Computed values

compound; system; theory; remark; result
Ga-Zn-O in the amorphous phase (Ga:Zn at. ratio 5:1); "O atom (bonded to 3 Ga; 3.66 Å from the defect) at interstitial H (charge +1; as a hydroxyl; nearest metals Ga at 2.3 Å, Ga at 2.4 Å, Ga at 2.5 Å, Ga at 2.6 Å and Ga at 3.4 Å)"; DFT (r2SCAN); "such values missed their lab check; a learned potential made the glass; includes a lasting rearrangement of the glass"; "C_Q (e²qQ/h) of ¹⁷O 6.26 MHz; EFG asymmetry parameter η 0.38"
intermediate of the gas-phase abstraction RhCl3 + GeH3 → RhCl2 + GeH3Cl; doublet, with both the old and the new bonds; ωB97X-D3(BJ); a ground state's spin is unsure; S − ΣS(free reactants) at 298 K, 1 bar -146.4 J/(mol K)
clean InP(111)A-(2×2) surface; "reaction GaCl3(g) → GaCl2* + Cl* (dissociative adsorption; GaCl2 goes to the P atom and Cl to the In atom) at two bonded surface atoms (bare In and bare P), 1.80 nm² simulation cell"; rev-vdW-DF2//r²SCAN+rVV10; "r2SCAN+rVV10 missed its lab check on barriers; other bonds change too"; ΔE‡_rev 0.69 eV
wurtzite aluminium nitride; hafnium–carbon complex (Hf_Al–C_N), charge +1, spin 1/2, about C3v symmetry, nucleus: Al with 3 N at 1.87 to 1.89 Å and 1 C at 1.97 Å, 1.97 Å from the atom with the most spin, mean of 3 alike; hybrid DFT (HSE06); -; "quadrupole coupling constant CQ(²⁷Al) 2.89 MHz; EFG asymmetry parameter η 0.41; ∫(ρ↑ − ρ↓) dV over the atom's Voronoi cell 0.005 electrons; spin-up minus spin-down s occupation in the atom's PAW sphere -0.003 electrons; spin-up minus spin-down p occupation in the atom's PAW sphere -0.002 electrons; d-projected spin magnetization within the atom's PAW sphere 0.005 electrons"